{"compound": "MgPtPd2", "space_group": "P4/mmm", "system": "Li_Pd center, 1 in every 16 substituted", "method": "PET-OMAD-S (machine-learned potential)", "substitution energy [eV]": -0.30}
{"compound": "Ba2Zn3In2", "space_group": "C2/m", "system": "Ga_Zn center (4-fold site), 1 in every 12 substituted", "method": "r2SCAN", "substitution energy [eV]": -0.50}
{"compound": "MoAl5", "space_group": "P6_322", "system": "Ge_Al center (site 2 of 3), 1 in every 30 substituted", "method": "LDA", "remark": "doubtful: it includes the strain energy of another functional's geometry", "substitution energy [eV]": 0.46}
{"compound": "Y5Ge6", "space_group": "Cmmm", "system": "Sn_Ge center (9-fold site), 1 in every 18 substituted", "method": "MACE-MPA-0 (machine-learned potential)", "substitution energy [eV]": 0.48}
{"compound": "Au2In2SnSb", "space_group": "P-4m2", "system": "Pb_Sb center, 1 in every 4 substituted", "method": "r2SCAN", "substitution energy [eV]": -0.21}
{"compound": "beta-plumbic oxide", "space_group": "P4_2/mnm", "system": "S_O center, 1 in every 16 substituted", "method": "PBEsol", "substitution energy [eV]": 2.20}
{"compound": "Ca8As5Se", "space_group": "I-4", "system": "Bi substituting for As (site 1 of 2), 1 in 10", "method": "HSE06", "substitution energy [eV]": 0.85}
{"compound": "PbSnS2", "space_group": "R-3m", "system": "Ga_Sn center, 1 in every 8 substituted", "method": "r²SCAN+rVV10+SOC", "remark": "doubtful: it includes the strain energy of another functional's geometry", "substitution energy [eV]": 0.46}